First-principles data

| Crystal | Symmetry | Case | Method | Remark | Isotropic hyperfine parameter a for ¹¹B [MHz] | A_dip(¹¹B) (A∥ = A_iso + 2A_dip) [MHz] |
|---|---|---|---|---|---|---|
| boron nitride | #216 | carbon-magnesium pair (CN–MgB), charge +1, spin 1/2, about C1 symmetry, nucleus: B with 4 N at 1.52 to 1.58 Å, 1.52 Å from the atom with the most spin | r2SCAN on HSE06 geometries | probably depends on the cell's size; in a test radical the isotropic part was over 25% off the all-electron value | -13.8 | 0.82 |